YGa4 (P21/m, monoclinic) was studied in PET-OMat-S (machine-learned potential), where its average volume per atom equals 20 Å^3/atom.